Computed values

* Sc2S (P4/nmm), +1.5% biaxial strain in the (100) plane, other dimensions held: PET-OMat-S (machine-learned potential) E_strain 4.218 meV atom⁻¹, average in-plane stress (tensile positive) 2.129 GPa
* K₂GeCl₆ (I4/m), under +1.5% shear between [100] and [001]: GGA-PBEsol E_strain 0.116 meV atom⁻¹, shear stress 0.102 GPa
* orthorhombic BaSi₂, (010) biaxial strain, ε = +0.8%: MACE-MPA-0 (machine-learned potential) E_strain 0.750 meV atom⁻¹, average in-plane stress (tensile positive) 0.506 GPa
* GaAl3N3P (Cm), +3% biaxial strain in the (010) plane, other dimensions held: HISS E_strain 26.27 meV atom⁻¹, average in-plane stress (tensile positive) 10.42 GPa
* Mg₂CdHg₄S₇ (R3m), (0001) biaxial strain, ε = +1.5%: r2SCAN-L E_strain 2.820 meV atom⁻¹, average in-plane stress (tensile positive) 1.336 GPa
* SrCu₂O₂ (I4₁/amd), -1% uniaxial strain parallel to [001]: optB86b-vdW E_strain 0.651 meV atom⁻¹, uniaxial normal stress (compression negative) -1.429 GPa
* KInO2 (P63/mmc), +1% biaxial strain in the (11-20) plane: GGA-PBEsol E_strain 1.606 meV atom⁻¹, average in-plane stress (tensile positive) 1.768 GPa
* rhombohedral KNbO3 (R3m), +1.5% uniaxial strain along [1-100]: r²SCAN E_strain 1.039 meV atom⁻¹, uniaxial normal stress (compression negative) 1.679 GPa
* ordered In₀.₅Ga₀.₂₅Al₀.₂₅P₀.₇₅Sb₀.₂₅ (Cm), (001) biaxial strain, ε = -1%: GGA-PBEsol E_strain 1.494 meV atom⁻¹, average in-plane stress (tensile positive) -0.978 GPa
* ZrSi₂C₃ (Imm2), uniaxial [010] strain of +3%, laterally clamped: AM05 E_strain 10.69 meV atom⁻¹, uniaxial normal stress (compression negative) 9.571 GPa
* 9R-BaRuO3 (R-3m), -1.6% uniaxial strain along [0001]: HSE12s+SOC E_strain 2.507 meV atom⁻¹, uniaxial normal stress (compression negative) -3.651 GPa
* cubic CdS (F4̄3m), (110) biaxial strain, ε = -1%: WC E_strain 1.542 meV atom⁻¹, average in-plane stress (tensile positive) -0.885 GPa
* Al₃PAs₂ (P3m1), (0001) biaxial strain, ε = +2.4%: LDA E_strain 12.96 meV atom⁻¹, average in-plane stress (tensile positive) 3.886 GPa
* BSe (R3̄m), (0001) in-plane biaxial strain of +1.6%, no out-of-plane cell relaxation: rev-vdW-DF2 E_strain 6.691 meV atom⁻¹, average in-plane stress (tensile positive) 4.031 GPa
* ordered Zr₁.₅Ti₁.₅Te₂ (Amm2), uniaxial [100] strain of +2%, laterally clamped: LDA E_strain 4.942 meV atom⁻¹, uniaxial normal stress (compression negative) 3.439 GPa
* AgCuAl₂O₄ (P6̄m2), (0001) biaxial strain, ε = -1.2%: GGA-PBEsol E_strain 3.769 meV atom⁻¹, average in-plane stress (tensile positive) -4.568 GPa
* rhombohedral MoS₂, +2% uniaxial strain parallel to [0001]: rev-vdW-DF2 E_strain 0.612 meV atom⁻¹, uniaxial normal stress (compression negative) 0.782 GPa
* tetragonal scheelite BiVO₄ (I4₁/a), (001) in-plane biaxial strain of +2%, no out-of-plane cell relaxation: SG4 E_strain 9.003 meV atom⁻¹, average in-plane stress (tensile positive) 5.907 GPa
* ordered Ge₀.₂₅Si₀.₇₅ (P3m1), (0001) biaxial strain, ε = +1.2%: r²SCAN E_strain 4.104 meV atom⁻¹, average in-plane stress (tensile positive) 2.662 GPa
* B₂NP (P4̄m2), (110) biaxial strain, ε = -1.2%: PET-OMat-S (machine-learned potential) E_strain 4.251 meV atom⁻¹, average in-plane stress (tensile positive) -6.618 GPa
* Mg2Si2PSbAs2 (C2), +3% biaxial strain in the (001) plane, other dimensions held: vdW-DF3-opt1 E_strain 17.30 meV atom⁻¹, average in-plane stress (tensile positive) 3.757 GPa
* ordered Sc₀.₅Al₀.₅N (P3m1), (112̄0) biaxial strain, ε = +2%: r²SCAN E_strain 8.219 meV atom⁻¹, average in-plane stress (tensile positive) 5.500 GPa
* wurtzite GaAs (P6₃mc), under +2.25% shear between [0001] and [112̄0]: GGA-PBEsol E_strain 1.232 meV atom⁻¹, shear stress 0.774 GPa
* OsSi4P4 (P1), -1.5% uniaxial strain along [010]: GGA-PBEsol E_strain 2.507 meV atom⁻¹, uniaxial normal stress (compression negative) -3.189 GPa